First-principles data

Si(111) with an overlayer of SiO2, O atom (bonded to 2 Si at 1.60 to 1.61 Å with an angle of 149°; 5.5 Å into the amorphous SiO2 from the interface) in a stack by HSE06 ΔSCF (remark: atoms' shifts narrowly missed their lab check; one small model of the interface) → core-level O 1s binding-energy shift (relative to the mean line inside the amorphous SiO2) -0.06 eV